compound  symmetry  system  functional  remark  result
BaOCl  C2/m  -  r2SCAN+D3(BJ)  -  lowest zone-center optical phonon frequency (negative if imaginary) 72.27 cm⁻¹
NbAu4  I4/m  -  PET-OMat-S (machine-learned potential)  -  lowest zone-center optical phonon frequency (negative if imaginary) 68.87 cm⁻¹
K2WOCl5  I4mm  lattice parameters set to Rb2WOCl5 values  MACE-MPA-0 (machine-learned potential)  -  lowest zone-center optical phonon frequency (negative if imaginary) -40.35 cm⁻¹
LaNiSi2  R-3m  on the lattice of SrNiSi2  MACE-MPA-0 (machine-learned potential)  -  lowest zone-center optical phonon frequency (negative if imaginary) 117.7 cm⁻¹
Ge6SSeTe4  P3m1  -1% (0001) biaxial strain  rVV10  -  lowest zone-center optical phonon frequency (negative if imaginary) 28.88 cm⁻¹
CaAuO2  C2/m  -  DFT (PBEsol)  -  lowest zone-center optical phonon frequency (negative if imaginary) 76.38 cm⁻¹
ordered GaTe0.125Se0.875  P3m1  ε_[11-20] = +1.5%, uniaxial  rVV10  -  lowest zone-center optical phonon frequency (negative if imaginary) 10.97 cm⁻¹
MnRuCoAl  F-43m  -  DFT (PBEsol)  -  lowest zone-center optical phonon frequency (negative if imaginary) 208.7 cm⁻¹
HfSn2Se6  C2/m  -  vdW-DF2  -  lowest zone-center optical phonon frequency (negative if imaginary) 19.60 cm⁻¹
Rb4ClBr3  Pm-3m  -1.2% uniaxial strain along [110]  BEEF-vdW  -  lowest zone-center optical phonon frequency (negative if imaginary) 28.51 cm⁻¹
GaAlS2  P-6m2  -  r2SCAN+D3(BJ)  -  lowest zone-center optical phonon frequency (negative if imaginary) 25.32 cm⁻¹
K2MnCl4Br2  I4/mmm  +1.2% (001) biaxial strain  MACE-MPA-0 (machine-learned potential)  -  lowest zone-center optical phonon frequency (negative if imaginary) -26.02 cm⁻¹
Sc2GaP  Cmcm  -0.5% (001) biaxial strain  r2SCAN meta-GGA  -  lowest zone-center optical phonon frequency (negative if imaginary) 83.08 cm⁻¹
Na2ZnSiS2Se2  Fmm2  -  r2SCAN meta-GGA  -  lowest zone-center optical phonon frequency (negative if imaginary) 67.29 cm⁻¹; average ε∞ 4.307; mean long-wavelength refractive index 2.075
LaIrAs  I41md  (100) biaxial strain, ε∥ = +2%, ε⊥ = 0  r2SCAN meta-GGA  -  lowest zone-center optical phonon frequency (negative if imaginary) 53.32 cm⁻¹
ordered Zn0.5Mg0.5Se0.25Te0.75  R3m  -  DFT (PBEsol)  -  lowest zone-center optical phonon frequency (negative if imaginary) 28.47 cm⁻¹; average ε∞ 6.946; mean long-wavelength refractive index 2.636; ne − no -0.091
ordered In0.4Sc0.2Al0.4N  R3m  -  MACE-MPA-0 (machine-learned potential)  -  lowest zone-center optical phonon frequency (negative if imaginary) 56.41 cm⁻¹
TiPt2S3Se3  Cm  -2.25% (001) biaxial strain  PET-OMAD-S+D3(BJ) (machine-learned potential)  -  lowest zone-center optical phonon frequency (negative if imaginary) 73.14 cm⁻¹
ordered PbS0.25Se0.5Te0.25  P2/m  -  r2SCAN meta-GGA  -  lowest zone-center optical phonon frequency (negative if imaginary) -48.99 cm⁻¹
ordered Sn0.375Ge0.25Si0.375  P3m1  under 1 GPa  r2SCAN meta-GGA  -  lowest zone-center optical phonon frequency (negative if imaginary) 35.45 cm⁻¹
TiNbGaAl  Pmmm  -  r2SCAN meta-GGA  -  lowest zone-center optical phonon frequency (negative if imaginary) 167.9 cm⁻¹
CsRbLi2I4  Imm2  -2% biaxial strain in the (100) plane  r2SCAN meta-GGA  -  lowest zone-center optical phonon frequency (negative if imaginary) 15.65 cm⁻¹; average ε∞ 2.965; mean long-wavelength refractive index 1.722
InGa5Sb6  P3m1  -  DFT (PBEsol)  -  lowest zone-center optical phonon frequency (negative if imaginary) 26.01 cm⁻¹
TiPdAl  P-62m  -  DFT (PBEsol)  -  lowest zone-center optical phonon frequency (negative if imaginary) 105.4 cm⁻¹; ab-plane electron-phonon resistivity at 300 K 292.0 μΩ cm; e-ph resistivity at 300 K (I ∥ c) 33.76 μΩ cm; electron-phonon mass enhancement parameter λ 0.341; electron MFP at 300 K 2.665 nm
ordered AlTe0.25Se0.25S0.5  R3m  -  rVV10  -  lowest zone-center optical phonon frequency (negative if imaginary) 21.71 cm⁻¹
Ca2SiSe5  Cm  -  DFT (PBEsol)  -  lowest zone-center optical phonon frequency (negative if imaginary) 54.48 cm⁻¹
ordered Cd0.25Hg0.75Te  R3m  under 1 GPa  PET-MAD-S 1.6 (machine-learned potential)  -  lowest zone-center optical phonon frequency (negative if imaginary) 11.76 cm⁻¹
MgCu4P2  P42/mnm  -  DFT (PBEsol)  -  lowest zone-center optical phonon frequency (negative if imaginary) 80.90 cm⁻¹
CaVZnF6  P312  (0001) biaxial strain, ε∥ = +3.6%, ε⊥ = 0  CAM-B3LYP  -  lowest zone-center optical phonon frequency (negative if imaginary) 130.3 cm⁻¹
Cu2AgZn  P4/mmm  -  HSE06 hybrid DFT  doubtful: it relaxed to a cell whose proportions differ from the given one's by over 8%  lowest zone-center optical phonon frequency (negative if imaginary) 115.0 cm⁻¹
YAu2Zn3  P6/mmm  -  DFT (PBEsol)  -  lowest zone-center optical phonon frequency (negative if imaginary) 42.28 cm⁻¹; ab-plane electron-phonon resistivity at 300 K 47.97 μΩ cm; e-ph resistivity at 300 K (I ∥ c) 18.02 μΩ cm; electron-phonon mass enhancement parameter λ 0.761; electron MFP at 300 K 6.579 nm
ThSeF2  Pmmn  lattice parameters set to ThSF2 values  r2SCAN meta-GGA  -  lowest zone-center optical phonon frequency (negative if imaginary) 81.05 cm⁻¹